Relaxed structures from a DFT study of Al on Hf's site next to Si on Hf's site in HfO2 (P21/c)

They can include metastable forms and reference structures, such as a clean host or a free molecule. Learned potentials proposed many of the starting structures, and made any amorphous part.

A periodic cell (AlHf46O96Si, charge -1), relaxed in HSE06:
144
Lattice="-4.2463 10.3485 -5.2284 4.2463 10.3485 5.2284 11.134 -5.1742 -5.2284" pbc="T T T"
Si 8.147 7.08 -8.49
O 6.513 6.821 -8.392
O 6.681 4.202 -7.607
O 6.573 9.275 -7.648
O 8.535 1.687 -7.066
O 3.491 6.816 -7.104
O 8.522 6.604 -6.954
Hf 5.177 2.894 -6.768
Hf 5.213 7.983 -6.803
Hf -0.036 7.99 -6.743
Hf 7.343 0.224 -6.291
Hf 2.238 5.415 -6.326
Hf 2.241 10.538 -6.303
Hf 7.329 10.598 -6.319
O 8.958 -0.947 -5.996
O 3.907 4.261 -5.985
Al 7.435 5.201 -6.044
O 3.928 9.41 -5.992
O 9.023 9.428 -5.996
O -1.225 9.472 -5.968
O 8.997 4.209 -5.934
O 10.776 -4.023 -5.645
O 5.91 6.407 -5.526
O 10.885 11.66 -5.358
O 5.771 1.353 -5.337
O 10.906 1.367 -5.343
O 0.653 6.504 -5.347
O 10.894 6.495 -5.32
O 0.632 11.661 -5.331
O 5.78 11.671 -5.341
O 6.312 3.854 -5.09
O 1.101 9.012 -5.086
O 6.243 8.982 -5.089
O 3.003 6.094 -4.466
O 8.116 0.906 -4.442
O 8.087 5.996 -4.422
O 2.963 11.224 -4.425
O 8.105 11.246 -4.414
O -2.298 11.215 -4.344
Hf 4.714 4.964 -4.175
Hf 9.906 15.433 -4.154
Hf 9.844 -0.259 -4.142
Hf 9.801 4.941 -4.111
Hf -0.451 10.111 -4.121
Hf 4.692 10.114 -4.135
Hf 9.798 10.148 -4.127
Hf 6.934 7.507 -3.754
Hf 6.923 2.357 -3.693
Hf 12.023 2.38 -3.704
Hf 1.778 7.525 -3.677
Hf 12.032 7.547 -3.684
Hf 1.763 12.697 -3.703
Hf 12.046 12.726 -3.704
Hf 6.962 12.759 -3.687
O 8.571 -1.661 -3.383
O 3.505 3.499 -3.396
O 8.615 8.63 -3.415
O -1.645 8.655 -3.378
O 3.468 8.657 -3.381
O 3.45 13.841 -3.402
O 8.669 13.879 -3.398
O 8.605 3.481 -3.347
O -1.932 13.554 -3.317
O 5.34 6.448 -2.785
O 5.352 11.631 -2.754
O 5.34 1.251 -2.721
O 10.456 1.346 -2.748
O 0.191 6.414 -2.734
O 10.439 6.447 -2.722
O 0.18 11.588 -2.717
O 10.468 11.676 -2.741
O 5.336 16.797 -2.718
O 0.698 3.91 -2.561
O 5.791 -1.264 -2.474
O 5.807 3.924 -2.481
O 10.948 3.937 -2.487
O 0.669 9.086 -2.489
O 5.799 9.103 -2.499
O 10.903 9.126 -2.499
O 0.506 14.228 -2.512
O 5.801 14.286 -2.509
O 2.537 1.695 -1.835
O 7.658 1.685 -1.8
O 12.791 1.696 -1.829
O 2.524 6.855 -1.814
O 7.638 6.876 -1.822
O 12.755 6.879 -1.848
O 2.506 12.059 -1.828
O 7.681 12.085 -1.825
O 2.507 17.221 -1.822
Hf -0.879 2.81 -1.517
Hf 4.237 2.793 -1.531
Hf 9.372 2.799 -1.515
Hf -0.919 7.991 -1.495
Hf 4.23 7.967 -1.536
Hf 9.356 7.972 -1.524
Hf 4.236 13.156 -1.547
Hf -0.937 13.103 -1.445
Hf 1.3 0.243 -1.135
Hf 1.278 5.335 -1.079
Hf 6.463 5.385 -1.087
Hf 11.611 5.397 -1.072
Hf 1.335 10.557 -1.08
Hf 6.483 10.589 -1.123
Hf 1.301 15.731 -1.101
O 8.16 4.289 -0.768
O 13.271 4.25 -0.756
O 3.042 9.461 -0.799
O 8.17 9.466 -0.798
O 3.011 14.629 -0.805
O 3.013 4.239 -0.747
O 4.904 11.676 -0.171
O 4.847 6.449 -0.113
O 10.022 6.502 -0.105
O 0.152 3.912 -0.021
O 5.342 3.827 0.137
O 10.487 3.85 0.126
O 0.246 9.04 0.124
O 5.359 8.993 0.111
O 10.465 9.021 0.129
O 0.226 14.188 0.117
O 5.351 14.199 0.083
O 0.24 19.344 0.144
O 2.048 6.001 0.832
O 7.207 6.076 0.788
O 12.377 6.097 0.778
O 2.093 11.246 0.779
O 7.217 11.239 0.77
O 2.073 16.433 0.761
Hf 3.724 4.915 1.083
Hf 8.923 4.968 1.09
Hf 3.804 10.136 1.069
Hf 8.915 10.14 1.086
Hf 3.789 15.305 1.071
Hf 6.003 7.535 1.527
Hf 11.168 7.555 1.534
Hf 6.04 12.74 1.487
O 2.613 8.65 1.822
O 7.707 8.665 1.844
O 2.587 13.85 1.826
O 4.502 11.623 2.387
O 4.447 6.403 2.481
O 4.912 9.096 2.738
Hf 3.335 7.994 3.721

A periodic cell (AlHf46O96Si, charge -1), relaxed in DD-r2SCAN (22% exact exchange):
144
Lattice="-4.2408 10.328 -5.2028 4.2408 10.328 5.2028 11.0645 -5.164 -5.2028" pbc="T T T"
Si 8.078 7.072 -8.447
O 6.45 6.806 -8.342
O 6.638 4.186 -7.579
O 6.535 9.251 -7.619
O 3.446 6.815 -7.056
O 8.459 1.703 -7.016
O 8.449 6.606 -6.912
Hf 5.176 7.958 -6.777
Hf 5.134 2.88 -6.733
Hf -0.055 7.969 -6.71
Hf 7.288 0.219 -6.261
Hf 2.207 5.399 -6.295
Hf 2.211 10.511 -6.272
Hf 7.275 10.57 -6.289
O 8.916 -0.925 -5.986
O 3.881 4.265 -5.97
Al 7.385 5.186 -6.015
O 3.904 9.404 -5.978
O 8.974 9.423 -5.98
O -1.226 9.468 -5.952
O 8.947 4.217 -5.918
O 10.705 -4.013 -5.607
O 5.862 6.389 -5.499
O 5.72 1.35 -5.306
O 10.831 1.361 -5.313
O 0.628 6.493 -5.316
O 10.821 6.481 -5.288
O 0.608 11.639 -5.3
O 5.731 11.647 -5.31
O 10.809 11.639 -5.325
O 6.275 3.842 -5.073
O 1.086 8.992 -5.066
O 6.206 8.959 -5.072
O 8.051 0.887 -4.405
O 8.024 5.968 -4.386
O 2.965 6.065 -4.431
O 2.924 11.182 -4.387
O 8.039 11.202 -4.375
O -2.307 11.187 -4.312
Hf 4.683 4.956 -4.158
Hf 9.789 -0.257 -4.121
Hf 9.743 4.932 -4.09
Hf -0.461 10.095 -4.102
Hf 4.659 10.094 -4.117
Hf 9.74 10.129 -4.104
Hf 9.846 15.401 -4.131
Hf 6.877 2.353 -3.674
Hf 11.952 2.377 -3.685
Hf 1.757 7.513 -3.66
Hf 6.889 7.494 -3.735
Hf 11.962 7.533 -3.664
Hf 1.743 12.674 -3.684
Hf 6.916 12.734 -3.669
Hf 11.971 12.708 -3.682
O 8.531 -1.672 -3.381
O 3.491 3.475 -3.394
O -1.637 8.625 -3.375
O 3.453 8.621 -3.378
O 8.578 8.592 -3.414
O 3.437 13.793 -3.401
O 8.63 13.832 -3.396
O 8.565 3.456 -3.345
O -1.924 13.522 -3.311
O 5.3 6.432 -2.767
O 5.301 1.244 -2.703
O 10.392 1.337 -2.728
O 0.175 6.401 -2.716
O 10.376 6.428 -2.702
O 0.163 11.563 -2.698
O 5.312 11.603 -2.735
O 10.403 11.645 -2.722
O 5.296 16.76 -2.699
O 0.693 3.905 -2.55
O 5.761 -1.263 -2.466
O 5.778 3.916 -2.474
O 10.894 3.927 -2.479
O 0.665 9.07 -2.481
O 5.773 9.082 -2.495
O 10.851 9.105 -2.49
O 0.506 14.196 -2.501
O 5.772 14.257 -2.5
O 2.51 1.704 -1.816
O 7.603 1.698 -1.774
O 12.712 1.707 -1.804
O 2.495 6.855 -1.789
O 7.583 6.878 -1.797
O 12.678 6.88 -1.823
O 2.476 12.052 -1.802
O 7.627 12.074 -1.8
O 2.475 17.204 -1.798
Hf -0.874 2.799 -1.509
Hf 4.215 2.783 -1.523
Hf 9.323 2.789 -1.506
Hf 4.208 7.946 -1.528
Hf -0.916 7.971 -1.488
Hf 9.308 7.951 -1.515
Hf 4.212 13.126 -1.539
Hf -0.933 13.073 -1.436
Hf 1.29 0.24 -1.13
Hf 1.269 5.32 -1.073
Hf 6.425 5.37 -1.08
Hf 11.55 5.381 -1.066
Hf 1.325 10.531 -1.075
Hf 6.446 10.561 -1.118
Hf 1.29 15.696 -1.094
O 3.007 4.243 -0.755
O 8.13 4.297 -0.78
O 13.215 4.253 -0.767
O 3.039 9.459 -0.812
O 8.142 9.463 -0.811
O 3.007 14.619 -0.817
O 4.874 11.654 -0.164
O 4.816 6.437 -0.107
O 9.967 6.489 -0.098
O 0.161 3.892 -0.015
O 5.321 3.817 0.134
O 10.443 3.839 0.121
O 0.251 9.017 0.119
O 5.342 8.974 0.103
O 10.422 9 0.124
O 0.233 14.156 0.113
O 5.331 14.169 0.079
O 0.247 19.306 0.136
O 2.027 5.972 0.844
O 7.162 6.044 0.801
O 12.308 6.067 0.789
O 2.074 11.204 0.792
O 7.172 11.199 0.781
O 2.052 16.386 0.774
Hf 3.703 4.901 1.084
Hf 8.884 4.96 1.086
Hf 3.791 10.118 1.063
Hf 8.877 10.122 1.081
Hf 3.773 15.279 1.067
Hf 5.975 7.52 1.518
Hf 11.116 7.542 1.527
Hf 6.015 12.717 1.479
O 2.619 8.613 1.797
O 7.686 8.63 1.819
O 2.593 13.803 1.8
O 4.481 11.6 2.382
O 4.424 6.385 2.475
O 4.902 9.079 2.718
Hf 3.333 7.972 3.702
